Simulation summary

We ran r²SCAN+rVV10 on Tl2Cu3GaSe4 in C222 and found that its net spin moment is 0.00 Bohr magnetons per atom.